Computed values

DD-PBE0 on HSE06 geometries gives O on N's site next to O on N's site in wurtzite AlN (P63mc) (charge -1, spin 1/2, about C1 symmetry, nucleus: Al with 4 N at 1.87 to 1.90 Å, 3.2 Å from the atom with the most spin) (remark: this charge is never the stable one) a ²⁷Al CQ of 2.17 MHz and a ∫(ρ↑ − ρ↓) dV over the atom's Voronoi cell of 0.009 electrons.

DD-PBE0 on HSE06 geometries predicts that O-site Cl complexed with Al-site Hf in alpha-Al2O3 (R-3c) (charge +1, spin 1/2, about C1 symmetry, nucleus: Al with 6 O at 1.84 to 2.00 Å, 3.48 Å from the atom with the most spin) has a ²⁷Al CQ of -4.73 MHz and a ∫(ρ↑ − ρ↓) dV over the atom's Voronoi cell of 0.005 electrons.